Calculated properties

Fe2Co7 intermetallic in No. 162 by DFT-PBEsol -> formation energy from the elements 0.04 eV atom⁻¹
TaNbVN3 in P3m1, +1% biaxial strain in the (0001) plane by r2SCAN-L -> atomic volume 10.4 Å^3/atom
Ta3WTi2C6 (tantalum tungsten titanium carbide) in No. 164, -0.5% uniaxial strain parallel to [11-20] by vdW-DF3-opt1 -> computed band gap 0.00 eV
In2BiS (indium bismuth sulfide) in No. 123 by DFT-HSE06 -> bulk modulus B_0 56 GPa
Ta3In2S6 (tantalum indium sulfide) in No. 155 by DFT-PBEsol -> atomic volume 20.6 Å^3/atom
TaWV2GeSi in No. 6 by PET-OMat-S (machine-learned potential) (remark: without LO-TO splitting) -> highest optical phonon frequency at Γ 416 cm⁻¹
SO2 in No. 41, -0.8% uniaxial strain parallel to [100] by r2SCAN+D3(BJ) -> median photon energy of the optical transitions 9.461 eV, energy relative to the unstrained structure 0.047 meV atom⁻¹, stress along the uniaxial loading direction (positive for tension) -0.175 GPa
ordered Zr0.8Ti0.2Mg in No. 123, -1% isotropic strain within the (001) plane by DFT-r2SCAN -> electronic DOS in a window of about ±0.2 eV centered on the Fermi energy 0.598 states/eV per atom, energy relative to the unstrained structure 0.820 meV atom⁻¹, direction-averaged in-plane stress σ_ip (positive for tension) -0.587 GPa
C22H24S2 in No. 2, under 2 GPa by PBEsol+D3(BJ) (remark: doubtful) -> hole effective mass (harmonic mean over directions) 2.335 m_0
CsCl-type PdAl by PET-OMAD-S (machine-learned potential) -> bulk modulus B_0 154 GPa
InN in P42/mnm, -0.5% biaxial strain in the (001) plane by DFT-HSE06 -> computed direct band gap 0.875 eV, energy relative to the unstrained structure 0.548 meV atom⁻¹, direction-averaged in-plane stress σ_ip (positive for tension) -0.933 GPa [experimental value: unstrained InN (P63mc): band gap = 0.7 eV (300 K, direct)]
TiPt2Se3Te3 in P31m, -1.2% biaxial strain in the (0001) plane by HSE06+D3(BJ) -> computed direct band gap 0.711 eV